Simulation summary

formula & system & method & e²qQ/h for ¹¹B [MHz] & η & N↑ − N↓ in the atom's Voronoi cell [electrons] & s-orbital spin population in the atom's PAW sphere [electrons] & p contribution to the site's PAW-sphere spin magnetisation [electrons] \\
\hline
hexagonal boron nitride & N–B complex (N$_\text{B}$–B$_\text{N}$), at the measured lattice, charge +1, spin 1/2, about Cs symmetry, nucleus: B with 3 N at 1.39 to 1.55 Å, 2.45 Å from the atom with the most spin & DFT-HSE06 & 3.38 & 0.61 & 0.013 & -0.002 & 0.001 \\